Simulation summary

Calculations on Hf$_2$ZrVN$_4$ in Cmmm with DFT-PBE (remark: doubtful: it includes the strain energy of another functional's geometry) yield an energy relative to the composition-weighted average of Hf$_3$VN$_4$ and Zr$_3$VN$_4$ in their Cmmm forms of -4.395 meV/atom.